Computed values

CH₃CH(CH₃)OH* → CH₃C(CH₃)OH* + H* on Ru(0001) precovered with 9.8 O/nm², in-plane cell area 1.02 nm² by optB88-vdW//rev-vdW-DF2 (remark: the same calculation in rev-vdW-DF2 missed its lab check on clean surfaces' barriers; the barrier may be too high, as the path starts above the reactants' lowest state; the barrier may be too low, as DFT didn't follow the whole path) => activation energy from the adsorbed reactant 1.68 eV, transition-state level on the energy profile, with the gas-phase reactant as zero 0.35 eV